* exchange reaction HfCl₄(g) + Si₂H₆(g) → HfHCl₃(g) + SiH₃SiH₂Cl(g): PW6B95-D3(BJ)//ωB97X-D3(BJ) (remark: not checked against measurements) enthalpy of reaction at 298 K 114.4 kJ mol⁻¹
* bare cubic TaN(100), distorted, O atom (in OH; bonded to H, and to Ta of the surface) of reacted acetylacetone (enol) (split into C5H7O (on Ta) and OH (on Ta)), coverage 0.65 per nm²: r²SCAN ΔSCF on r²SCAN+rVV10 geometries (remark: its lab check passed, but had no case like this; the thin slab distorts; the surface is metastable, as it has a lower form; the slab is probably too thin, so it may be 0.4 eV off; other products may be lower) O 1s binding energy (referenced to the Fermi level, calibrated to one measured line) 531.20 eV